## Ga2Zn3Si3N8 (P-4)
HSE results
calculated band gap: 4.15 eV

## IrAs2 (iridium diarsenide) (Fm-3m)
r²SCAN results
theoretical density: 10.64 g/cm3
cohesive energy: 4.48 eV/atom
DOS at EF: 0.364 per eV per atom
observed: IrAs2 (arsenopyrite, P21/c): density 10.83 g/cm³ (298 K)

## Rb-Na-Bi compound RbNa2Bi (P63/mmc)
r²SCAN+rVV10 results
formation energy: -0.39 eV/atom

## Na-Ho-In compound NaHoIn6 (P4/mmm)
a learned potential, quasi-harmonic to first order, on a structure that the potential relaxed and DFT didn't results
average linear thermal expansion coefficient at 300 K (machine-learning potential): 26.3 ×10⁻⁶ K⁻¹
average Grüneisen parameter at 300 K from a machine-learning potential: 2.19
αV KT (300 K, ML potential): 3.69 MPa/K
MLIP-predicted coefficient of thermal expansion αa at 300 K: 24.9 ×10⁻⁶ K⁻¹
coefficient of thermal expansion in the b direction at 300 K calculated with a machine learning interatomic potential: 24.9 ×10⁻⁶ K⁻¹
MLIP-predicted c-axis CTE at 300 K: 29.1 ×10⁻⁶ K⁻¹

## Ir-Al compound IrAl3 (P63/mmc)
r²SCAN results
volume: 15.3 Å^3/atom

## Ba2KSe2Cl (P3m1)
HSE results
calculated smallest direct gap: 3.14 eV

## Na2TeO4 (sodium tellurate) (Cmmm)
r²SCAN results
calculated band gap: 2.58 eV

## TaO2(OCN) (P21)
r²SCAN results
magnetic moment: 0.00 Bohr magnetons per atom